Computed values

- In7GaAl24P32 in P-43m: r²SCANh total magnetic moment per atom 0.00 μB/atom
- MgFeV(P2O7)2 in P1: r²SCAN+U total magnetic moment per atom 0.00 μB/atom
- Mg3TeO6 in R-3: HSE06+D3 total magnetic moment per atom 0.00 μB/atom
- Ga4Ni2Lu3 in P-6: r²SCAN total magnetic moment per atom 0.00 μB/atom
- InCdSbTe in R3m: r²SCAN+rVV10 total magnetic moment per atom 0.00 μB/atom
- SrPtSi in P213: r²SCAN total magnetic moment per atom 0.00 μB/atom
- Sc8CoCu2 in C2/m: r²SCAN total magnetic moment per atom 0.07 μB/atom
- sulvanite-type TaCu3Se4 in P-43m: r²SCAN+rVV10 total magnetic moment per atom 0.00 μB/atom
- TaMnPt2 in I4/mmm: r²SCAN total magnetic moment per atom 0.00 μB/atom
- Ga3CuAs2Se2 in P-4m2: r²SCAN+rVV10 total magnetic moment per atom 0.00 μB/atom
- MoMg3O6 in R3: r²SCANh total magnetic moment per atom 0.00 μB/atom
- ZnCu2SiTe2S2 in C2: r²SCAN total magnetic moment per atom 0.00 μB/atom
- In2Ni3La in P-62m: r²SCAN (remark: the magnetic order is undecided) total magnetic moment per atom 0.08 μB/atom
- Pt31WS32 in Imm2: r²SCAN total magnetic moment per atom 0.00 μB/atom
- Sr2LiGe2 in C2/m: r²SCAN total magnetic moment per atom 0.00 μB/atom
- InCo2Zr2 in P4/mbm: r²SCAN total magnetic moment per atom 0.00 μB/atom
- Cu8Ge3 in R-3c: r²SCAN+rVV10 total magnetic moment per atom 0.00 μB/atom
- KGaGe in P63/mmc: r²SCAN total magnetic moment per atom 0.00 μB/atom
- Cu3As in P63/mmc: r²SCAN total magnetic moment per atom 0.00 μB/atom
- InSbSe in Pm: optB86b-vdW total magnetic moment per atom 0.00 μB/atom
- MnSi15N32 in R-3: r²SCAN (remark: the magnetic order is undecided) total magnetic moment per atom 0.06 μB/atom
- Tm2PbS4 in Pnma: r²SCAN (remark: 4f moments left out) total magnetic moment per atom 0.00 μB/atom
- Ga2AlN3 in Cmc21: r²SCAN total magnetic moment per atom 0.00 μB/atom
- Sn8MnGe15O48 in P1: r²SCAN (remark: the magnetic order is undecided) total magnetic moment per atom 0.04 μB/atom